DFT results

At the DFT (r2SCAN) level, N replacing O (4-fold site) in M-yttrium niobate (dopant: N, 6.25%) shows a total spin moment m_s of the cell of 1 μB and a largest atomic spin magnetic moment of 0.581 μB.
According to DFT (PBE), a neutral Re vacancy defect in a sheet of Li2ReCl6 (periodic cell with 36 atoms) has a total spin moment m_s of the cell of 5 μB and a largest atomic spin magnetic moment of 1.583 μB.